DFT results

1. (010) GeSiO₄ surface in P2₁/c, t_film = 6.5 Å: HSE06@PBE EA 5.03 eV
2. AlGa₄P₅, (100)-cut slab, parent-cubic {310} orientation, thickness of about 9 Å, with replacement of the outermost gallium by indium: PBE0@PBE EA 2.65 eV